Calculated properties

[HSE06] non-crystalline In–Ga–Zn oxide with [In]:[Ga]:[Zn] = 2:3:1, O vacancy (charge +1; the missing O was bonded to 1 In and 2 Ga; nearest metals In at 1.4 Å, Ga at 2.0 Å, Ga at 2.4 Å, In at 3.3 Å and Zn at 3.5 Å) (remark: not checked against measurements; a learned potential made the glass): energy relative to the mean of the two neighbouring charge states (positive if this form is never stable) = 1.73 eV